Calculated properties

hexagonal Ag3Ga2Mg3 (space group #189) was studied in r2SCAN meta-GGA, where its states at the Fermi level per eV per atom of its element (Ag 4d) equals 0.031, its states at the Fermi level per eV per atom of its element (Ga 4s) equals 0.064 and its states at the Fermi level per eV per atom of its element (Ga 4p) equals 0.47.
Zn28In (space group I-43m) was studied in r2SCAN meta-GGA, where its states at the Fermi level per eV per atom of its element (Zn 3d) equals 0.007, its states at the Fermi level per eV per atom of its element (In 5s) equals 0.12 and its states at the Fermi level per eV per atom of its element (In 5p) equals 0.19.